With hybrid DFT (HSE06), we obtain for zinc-blende InN (at 10 GPa) a computed VBM–CBM gap of 0.76 eV. In experiments on InN (zincblende, F-43m) at ambient pressure, the band gap is 0.61 eV (direct).